Simulation summary

Cs1 O8 Tl5 (C2/m)
functional: r2SCAN meta-GGA
E_form: -0.85 eV per atom